r2SCAN+rVV10 gives Rb6NbI12 (R-3) a rubidium electric field gradient (V<sub>zz</sub>) of 3.16 ×10²¹ V/m², an EFG asymmetry (Rb) of 0.88, a modulus of the rubidium nuclear quadrupole coupling e²Qq/h of 10.2 MHz, a highest pure quadrupole resonance frequency of rubidium of 5.72 MHz, a niobium electric field gradient (V<sub>zz</sub>) of -0.22 ×10²¹ V/m² and an EFG asymmetry (Nb) of 0.00.

r2SCAN predicts that CaCoNiB<sub>2</sub> (I-4m2) has a calcium electric field gradient (V<sub>zz</sub>) of -2.82 ×10²¹ V/m², an EFG asymmetry (Ca) of 0.00, a modulus of the calcium nuclear quadrupole coupling e²Qq/h of 2.79 MHz, a highest pure quadrupole resonance frequency of calcium of 0.597 MHz, a cobalt electric field gradient (V<sub>zz</sub>) of -0.45 ×10²¹ V/m² and an EFG asymmetry (Co) of 0.00.